Simulation summary

Ta2AlSn3 (Fmm2) / r²SCAN / density ρ: 9.309 g/cm^3 / ⟨dNN⟩: 2.861 Å / a: 5.578 Å / cell parameter along the b axis: 9.700 Å / lattice constant c: 9.825 Å / average distance between Sn and its 15 nearest neighbours: 3.379 Å
MgIrP (P-6m2) / PBEsol / electronic density of states near the Fermi level (within about 0.2 eV): 0.458 states/eV per atom / Voigt–Reuss–Hill shear modulus: 33.52 GPa / polycrystalline Young's modulus (Hill): 91.97 GPa / elastic stiffness c11: 280.8 GPa / elastic stiffness c12: 216.4 GPa / elastic stiffness c13: 68.56 GPa
iron monosilicide (FeSi) (P6/mmm) / PBEsol+DMFT / computed VBM–CBM gap: 0.0 eV; vs experimental value: FeSi (phase not stated): band gap = 0.05 eV (100 to 170 K, transport gap from intrinsic conductivity, intrinsic conductivity Arrhenius fit)
Al3PSb2 (I-4m2), 6 GPa / PET-OMat-S (machine-learned potential) / κl,avg (300 K): 17.84 W/mK / lattice contribution to the thermal conductivity normal to the c axis at room temperature: 20.36 W/mK / average lattice thermal conductivity of the isotopically pure crystal at room temperature: 18.00 W/mK
CsScS2 (R-3m) / PBEsol / computed VBM–CBM gap: 1.5 eV
ScCuIn (F-43m) / MS-PBEl / electronic density of states near the Fermi level (within about 0.2 eV): 1.060 states/eV per atom / avg. Fermi velocity vF: 2.954 10⁵ m/s
Hf3ZrC (Pm-3m) / LDA / electronic density of states near the Fermi level (within about 0.2 eV): 1.147 states/eV per atom
Co2NiAl (P4/mmm), -1% uniaxial strain along [110] / PET-OMat-S (machine-learned potential) / lowest optical-branch frequency at the BZ center (negative for an imaginary mode): 171.3 cm⁻¹
MgRh5 (R32), 3 GPa / r²SCAN / lowest optical-branch frequency at the BZ center (negative for an imaginary mode): 108.5 cm⁻¹
CsLaO2 (R3m) / r²SCAN (remark: doubtful) / hole effective mass (harmonic mean over directions): 2.982 m0
Ti2ZrRh (P4/mmm) / vdW-DF3-opt2 / volume per atom: 17 Å³/atom
Y4NiCu3 (P4/mmm) / HSE06 / formation enthalpy: -0.3 eV atom⁻¹
Ca2GaSi (Amm2) / PBEsol / electron-phonon interaction constant lambda: 0.206 / electron mean free path (EMFP) at room temperature: 9.067 nm
ScPdGa (P-6m2) / PBEsol / resistivity ρ at 300 K: 50 micro-ohm cm
AgAlSnS4 (I-4) / r2SCAN+SOC / volume per atom: 24 Å³/atom
BeMg3S3Se (R3m) / PBEsol / hole effective mass (harmonic mean over directions): 0.594 m0 / Voigt–Reuss–Hill shear modulus: 17.39 GPa / polycrystalline Young's modulus (Hill): 47.53 GPa / elastic stiffness c11: 83.47 GPa / elastic stiffness c12: 45.01 GPa